Calculated properties

r2SCAN ΔSCF on r2SCAN+rVV10 geometries predicts that a Ru atom (in HO3Ru; bonded to 3 O, and to 2 Ge of the surface) of reacted RuO4 (split into GeHO3Ru (with GeH from the slab, on Ge) and O (on Ge)) on Ge(100)-(2×1) with two H atoms per dimer, one at each end (θ = 0.78 nm⁻²) (remark: not checked against measurements; other products may be lower; less sure, as electrons probably drifted into a level that the hole pulls down; less sure for a transition metal in a compound) has a Ru 3d5/2 CLS relative to Ru coordinated to 4 O in an isolated RuO4 molecule of -8.75 eV and a final-state contribution to the Ru 3d5/2 core-level shift relative to Ru bonded to 4 O in gas-phase RuO4 of -4.01 eV.
CCSD(T)//ωB97X-D3(BJ) gives gaseous CrO2 (name: chromium dioxide) an adiabatic electron affinity of 2.44 eV.
RPBE on r2SCAN geometries gives V migration by the vacancy mechanism in Ta2AlC in P63/mmc (on Al's site, paired with a vacancy of Al) a m_V, lowest-energy state of 0 Bohr magnetons.
r2SCAN meta-GGA gives S on N's site with added H near the interface of Si3N4 on the polar faces of GaN (Si3N4/GaN interface 1, gallium-polar (0001) orientation of the GaN, 3.9 Å into the GaN) (remark: one site in one model; not checked against measurements) an E_b(H) at constant q = +1 (vs. free H atom, E_b > 0 means bound) of -0.10 eV, an E_bind(H) (relative to the isolated atom, ε_F at the VBM of GaN, positive if exothermic) of 2.42 eV, an E_b vs. free H atom (E_F = E_v + E_g/2 in GaN, > 0 if bound) of 1.24 eV and an energy cost of removing the bound H as a free atom with E_F at the conduction band edge of GaN of 0.73 eV.
r2SCAN+rVV10 with PBEsol's Born charges and ε∞ gives a rutile TiO2 supercell of 16 formula units containing 1 titanium vacancy and 4 V substituting for Ti (lowest-energy configuration found, relaxed to zero stress, space group C2, ideal rutile axes with a ≤ b, single domain at 0 K and constant strain) (remark: this method missed its lab check; functionals disagree on how polar it is; the cell is polar, so this may be a frozen ferroelectric's response; undoped rutile TiO2 comes out much too soft) a mean zero-frequency dielectric permittivity ε(0) of 175, a static dielectric tensor component ε_aa of 189, a static dielectric constant along b of 189 and an ε_c(0) of 147.
r2SCAN meta-GGA gives a single H substituting for one O in amorphous In–Al oxide of composition In:Al = 2:1 (q = +1, d(H–In) = 1.78 Å, d_min(H···O) = 2.61 Å) (remark: a learned potential made the glass; this method's wavenumbers just missed their lab check) a top harmonic frequency among the H vibrations of 1508 cm-1 and a net charge on H by Bader partitioning of -0.43 e.
HSE06-D3(BJ)//r2SCAN+rVV10 with a CCSD(T) cluster correction predicts that the reaction O-SiH2(NEt2)* + H2O2 → O-SiH2(OOH)* + HNEt2 (co-reactant's ligand exchange; following O-H* + SiH2(NEt2)2 → O-SiH2(NEt2)* + HNEt2; the grafted Si is bonded to one O of the surface) on (101) surface of α-cristobalite SiO2 with 4.9 Q³ silanols per nm² (simulation box cross-sectional area: 1.63 nm2) (remark: not checked against measurements) has a ΔE_ads of the pre-reaction complex (negative when bound) of -0.63 eV.
rev-vdW-DF2 gives the reaction N2H4* → 2 NH2* on Ru(0001) precovered with 1.3 dmbd per nm² (1.59 nm² cell, dmbd: 2,3-dimethylbutadiene) (remark: this method missed its lab check on clean surfaces' barriers; any barrier to entering the layer is left out) a transition-state energy relative to the gas-phase reactant of -1.10 eV.
HSE06 on r2SCAN geometries predicts that a Ga atom (bonded to 6 O; 3.95 Å from the defect) at interstitial H (charge -1; as H on metal; nearest metals Ga at 1.5 Å, In at 2.3 Å, Ga at 2.3 Å, Ga at 3.5 Å and Ga at 3.5 Å) in amorphous indium-gallium oxide (1:5 In:Ga) (remark: such values missed their lab check; a learned potential made the glass; usually not the lowest form at this charge; includes a lasting rearrangement of the glass) has a ⁷¹Ga quadrupole coupling constant (C_Q) of 8.3 MHz.
rev-vdW-DF2 predicts that an ordered monolayer of the amine C10H6F17N (R-NH2 → RNH2*, R = 1H,1H,2H,2H-perfluorodecyl) on clean TiN(100) (3.2 × 10¹⁴ molecules/cm², 2 per cell) has a number of gauche dihedrals in the tail chains of 1 per cell, an average number of bonds between adsorbate and surface, N_b of 1 per molecule and a mean d(N_mol–Ti_surf) of 2.35 angstrom.
r2SCAN meta-GGA predicts that amorphous SiO2 with one OH group to six Si, containing one interstitial Y atom (average of the lowest-energy sites of the cells) (remark: not checked against measurements; the glass is a bond-switching model) has a trap level E_t − E_v (+3/+1) of 1.64 eV and a trap level E_t − E_v (+1/0) of 5.28 eV.
HSE06 on r2SCAN+rVV10 geometries predicts that ZrO2 (polar orthorhombic Pca2₁) doped with In on 6.25% of the cation sublattice and charge-balanced by vacancies on 1.56% of O sites (film orientation (111), -2% biaxial strain, single quasi-random Zr30In2O63 supercell, lowest unconstrained path located for switching 32 formula units) has a calculated E_gap (at the transition state) of 4.99 eV.
r2SCAN meta-GGA gives NbN in Fm-3m, no. 225 ((100) equi-biaxial tensile straining with free Poisson relaxation perpendicular to the plane) (remark: in r2SCAN the structure is unstable, or nearly so, even before it's strained) a strain along the plane normal under 12% biaxial strain of -4.7 %, a strain along the plane normal under 14% biaxial strain of -5.3 %, a strain along the plane normal under 16% biaxial strain of -5.9 % and a strain along the plane normal under 18% biaxial strain of -6.5 %.
RPBE gives substitutional S on a Ti site at the C54 TiSi2(001)/N-terminated wurtzite AlN(000-1) coincidence interface (1 solute per 0.79 nm², 4:9 surface-cell coincidence, twist 0.1°, AlN strain 2.5% and 1.9%, axes set so that a < b < c) (remark: not checked against measurements; an idealized interface, with no sites tried inside the AlN; the solute relaxes over 1 Å off that site) a min E_seg vs. substitutional solute in bulk TiSi2 (E_seg < 0: segregation favored) of -2.26 eV.
HISS predicts that a single H substituting for one O in amorphous In–Mg oxide of composition In:Mg = 5:1 (averaged across sites) (remark: a learned potential made the glass; not checked against measurements; only 6 of 12 sites gave a value; leaves out levels buried in the valence band, so may be too shallow; some of its traps are shallow in r2SCAN, and may ionise in a larger cell) has an E_d − E_C (filled KS defect level), q = -1 of -1.06 eV.
DD-PBE0 on HSE06 geometries predicts that a vacancy on the O sublattice paired with a Mg-on-Zr substitution (V_O–Mg_Zr) in monoclinic ZrO2 (charge +1, spin 1/2, on the O site with 3 Zr at a mean 2.09 Å, about C1 symmetry, nucleus: Zr with 7 O at 2.03 to 2.27 Å, 2.21 Å from the atom with the most spin) (remark: this charge is never the stable one) has a quadrupolar coupling constant of ⁹¹Zr of 21.7 MHz and an atomic spin population (Voronoi partitioning) of -0.010 electrons.